1. zinc-blende SiGe [F-43m], P on Ge's site next to P on Si's site, an ordered alloy, charge +1, spin 1/2, about C3v symmetry, nucleus: Ge with 1 P at 2.38 Å and 3 Si at 2.39 to 2.41 Å, 2.38 Å from the atom with the most spin, mean of 3 alike: PBEsol on HSE06 geometries N↑ − N↓ in the atom's Voronoi cell 0.027 electrons
2. Sc-doped antipolar orthorhombic Pbca HfO₂ with 12.5% Sc on the cation sites and 3.12% charge-compensating O vacancies on the O sites, clamped to the polar phase's (111) plane at -2% biaxial strain, in its own lowest orientation, one quasi-random Hf28Sc4O62 cell: HSE06 on r²SCAN+rVV10 geometries (remark: not checked against measurements) calculated bandgap (counting any defect levels) 5.5 eV
3. Ni2Si [Pnma], In on Si's site: PBEsol on r²SCAN geometries (remark: not checked against measurements) heat of solution of indium (references: bulk In and bulk Si) 2.03 eV
4. gas-phase dissociative ionization e⁻ + NbCl5(NCMe) → NbCl4(NCMe)⁺ + Cl + 2 e⁻, NCMe: acetonitrile: PBE0-D3(BJ)//ωB97X-D3(BJ) (remark: not checked against measurements) thermochemical threshold Eth(0 K) 9.88 eV
5. inward diffusion of F at the Al-terminated θ-CuAl2(001) surface, 1.4 F atoms/nm², from its most stable site on the surface to that up to 2.15 Å deep: r²SCAN+rVV10 + harmonic transition-state theory on rescaled rev-vdW-DF2 geometries and vibrations (remark: not checked against measurements; not fully relaxed) log₁₀ k (T = 200 °C, k in s⁻¹) -12.6, log₁₀ k (T = 300 °C, k in s⁻¹) -8.2, log₁₀ k (T = 400 °C, k in s⁻¹) -5.2
6. aqueous cleavage of the Si-Si bond of SiF-Si at a corner of a ten-atom cage cut from silicon and capped with H, as on a (111) face (a cluster model of silicon) by F⁻ with NH4⁺, 3 further explicit waters, etchant at 1 mol/L, its parts already together, associative path: r²SCAN-D4/SMD//B3LYP-D4 (remark: this method missed its lab check) Gibbs free energy of the reactant complex relative to the separated reactants at 25 °C 30.2 kJ/mol, Gibbs free energy change at 25 °C from the separated reactants to transition state 1 (Si-F bond-forming step) 35.9 kJ/mol, Gibbs energy change from the separated reactants to the first intermediate (adduct) at 25 °C 27.6 kJ/mol, Gibbs energy of the second transition state relative to the separated reactants (Si-O forms and Si-Si breaks, 25 °C) 84.5 kJ/mol, ΔG of the second intermediate vs. separated reactants (bond broken, new group bound to the center, 25 °C) 76.4 kJ/mol, Gibbs free energy change at 25 °C from the isolated reactants to the third transition state (transfer of hydrogen) 68.5 kJ/mol
7. (0001) surface of α-quartz SiO₂ bearing 9.7 geminal silanols per nm², one impact of a neutral 25 eV Ar atom, incident along the normal, aimed at a point 0.1 Å from the highest Si atom, on a line that passes 1.36 Å from O at the top and 1.42 Å from O 0.2 Å below the top, slab at 0 K: r²SCAN molecular dynamics (remark: not checked against measurements; the total energy wasn't well conserved; one trajectory, not a mean) KE of reflected Ar 1.31 eV, E_f/Ei of the scattered Ar 5.2 %
8. corundum (Al₂O₃), substitutional Nb impurity at the Al site, charge -1, spin 3/2, about C3 symmetry, nucleus: O with 3 Al at 1.81 to 1.98 Å and 1 Nb at 2.16 Å, 2.16 Å from the atom with the most spin, mean of 3 alike: DD-PBE0 on HSE06 geometries isotropic part of the ¹⁷O hyperfine tensor -1.07 MHz, ¹⁷O anisotropic HFCC A_aniso (A∥ = A_iso + 2A_aniso) 1.30 MHz, ¹⁷O NQCC 2.57 MHz, N↑ − N↓ in the atom's Voronoi cell 0.080 electrons
9. gaseous AlMe2(OSiMe3), name: dimethyl(trimethylsiloxo)aluminium: binary-encounter-Bethe (BEB) theory on Hartree-Fock orbitals with an ωB97M-V threshold (remark: this method missed its lab check) maximum total EI cross section 21.7 Å²
10. amorphous In-Ga-Zn oxide (In:Ga:Zn = 1:1:4), O atom (bonded to 1 In, 1 Ga and 2 Zn; to 1 In, 1 Ga and 1 Zn without the defect; 3.20 Å from the defect) at an O vacancy holding one H (charge -1; as H on metal; the missing O was bonded to 1 In, 1 Ga and 2 Zn; nearest metals Ga at 1.9 Å, Zn at 2.1 Å, In at 2.4 Å, Zn at 2.6 Å and In at 3.3 Å): r2SCAN (remark: not checked against measurements; a learned potential made the glass; it may ionize in a larger cell; metals trap two of the electrons, and in HSE06 such forms are almost never as stable as charge +1; without the cell's charged background, about 0.2 eV higher per unit of positive charge; with the core hole its sign may differ) O 1s binding energy shift in the initial-state approximation, relative to the O mean in the pristine film -0.26 eV, initial-state O 1s core-level binding energy shift relative to the same atom in the defect-free structure -0.13 eV
11. H₃PO₄ attack on Si(OH)₃-OH in water with cleavage of the Si-O bond, 2 further explicit waters, etchant at 1 mol/L, associative path: ωB97M-V/SMD//B3LYP-D4 (remark: this method missed its lab check) ΔE_elec of the product complex vs. separated reactants -51.0 kJ/mol
12. monoclinic P21/c Hf₀.₂₅Zr₀.₇₅O₂ with 3.12% cation-site Mg doping and 1.56% of O sites vacant for charge compensation, stress-free, one quasi-random Zr24Hf7MgO63 cell: r²SCAN+rVV10 (remark: not checked against measurements) calculated bandgap (counting any defect levels) 4.2 eV
13. non-crystalline SiC hydrogenated to 42 at.% H (cell formula Si₄₀C₄₄H₆₀), reaction Si-H + H2S → Si-SH + H2 of one molecule with one Si-H bond, at one 1.48 Å bond picked as typical, with the attacked Si bonded to 1 H, 1 C and 2 Si, and the leaving H to 1 Si: PBE0-D3(BJ) on r²SCAN+rVV10 geometries (remark: not checked against measurements; the glass is a bond-switching model) relative energy ΔE of the reactant complex (free gas + empty glass = 0) -0.10 eV
14. amorphous In-Zn oxide (In:Zn = 5:1), In atom (neighbours O at 2.15, 2.16, 2.18, 2.23 and 2.45 Å; H at 1.82 Å; nearest metal Zn at 3.06 Å; 1.82 Å from the defect) at an O vacancy holding one H (charge -1; as H on metal; the missing O was bonded to 3 In; nearest metals In at 1.7 Å, In at 1.9 Å, In at 2.3 Å, Zn at 3.0 Å and In at 3.8 Å): r²SCAN ΔSCF (remark: not checked against measurements; a learned potential made the glass; it may ionize in a larger cell; metals trap two of the electrons, and in HSE06 such forms are almost never as stable as charge +1; without the cell's charged background, about 0.2 eV higher per unit of positive charge) In 3d core-level binding energy shift relative to the In average in the defect-free film -0.31 eV
15. gallium zinc oxide (amorphous, 2 Ga per 1 Zn), O atom (bonded to 2 Ga and 1 Zn; 2.18 Å from the defect) at interstitial H (charge +1; as a hydroxyl; nearest metals Zn at 2.3 Å, Ga at 2.4 Å, Zn at 2.8 Å, Ga at 3.0 Å and Ga at 3.1 Å): LAK on r²SCAN geometries (remark: such values missed their lab check; a learned potential made the glass; the sign means little, as η is near 1) ¹⁷O QCC (C_Q) -4.14 MHz
16. tetragonal SrTiO₃, substitutional Os impurity at the Ti site, charge +3, spin 1/2, about C1 symmetry, nucleus: Sr with 12 O at 2.67 to 2.89 Å, 3.45 Å from the atom with the most spin, mean of 2 alike: PBEsol on HSE06 geometries (remark: some of the distortion may be the host's own) nuclear quadrupole coupling constant of ⁸⁷Sr 17.0 MHz, N↑ − N↓ in the atom's Voronoi cell 0.002 electrons